{"compound": "tetragonal Pd6AuCu", "space_group": "P4/mmm, #123", "system": "+2.4% [001] uniaxial strain, lateral dimensions fixed", "method": "HSE06", "theoretical band gap [eV]": 0.00}
{"compound": "rhombohedral Zn6Sn", "space_group": "R-3m, #166", "system": "keeping the Ag6Sn lattice", "method": "optB88-vdW", "theoretical band gap [eV]": 0.00}